Computed values

Within LDA, W2NbCN2 in #6 is found to have a density of states within about 0.2 eV of the Fermi energy of 0.353 states/eV per atom.
Ta2NbSi6 in #21 (under biaxial strain of -1% in the (001) plane) was studied in r2SCAN, where its density of states within about 0.2 eV of the Fermi energy equals 0.323 states/eV per atom, its energy difference ΔE with respect to the unstrained lattice equals 4.060 meV atom⁻¹ and its average in-plane stress (tensile positive) equals -4.525 GPa.
HgTlAsCl in #156 (at a pressure of 2 GPa) was studied in rev-vdW-DF2 (remark: doubtful), where its density of states within about 0.2 eV of the Fermi energy equals 0.198 states/eV per atom and its mean magnitude of the group velocity on the Fermi surface equals 8.315 10⁵ m/s.
Within PBEsol, CdSnTe3 in #160 (uniaxial [1-100] strain of +4.5%) is found to have a density of states within about 0.2 eV of the Fermi energy of 0.591 states/eV per atom.